Simulation summary

At the r2SCAN level, rhombohedral Al8 La3 Sc1 (R3m, rhombohedral) shows a shear modulus of 47.2 GPa, a Young's modulus (Y) of 117 GPa, a Poisson's coefficient ν of 0.24, a density of 4.39 g/cc, a bulk modulus under hydrostatic loading of 74.0 GPa and an A_U of 0.13.
According to r2SCAN, orthorhombic Ga5 In1 La6 (Immm, orthorhombic) has a number of electrons in occupied 5p states per In atom of 1.8, a DOS-weighted average of E − E_F over occupied In 5p states of -1.51 eV, a number of electrons in occupied 4s states per Ga atom of 1.2, a DOS-weighted average of E − E_F over occupied Ga 4s states of -5.86 eV, a number of electrons in occupied 4p states per Ga atom of 1.9 and a DOS-weighted average of E − E_F over occupied Ga 4p states of -1.40 eV.
According to r2SCAN, rhombohedral Al3 Ca2 Si1 (R-3m, rhombohedral) has an unscreened free-carrier plasma energy ħω_p of 4.98 eV, a lowest unscreened intraband plasma energy over electric-field directions of 4.70 eV, an energy of the lowest plasmon mode of 13.90 eV, a plasmonic figure of merit −ε′/ε″ at 633 nm of 0.28, an absorptance averaged over the solar spectrum in the opaque limit of 38 % and a daylight transmission at 10 nm thickness of 21 %.
According to r2SCAN with spin–orbit coupling, Sr2BiInO6 (P21/c) has a spin splitting of the valence band of 0.00 meV, a linear spin-splitting coefficient for holes of 0.00 eV Å, a magnitude of the conduction-band spin splitting of 0.00 meV and a conduction-band spin-splitting constant α of 0.00 eV Å.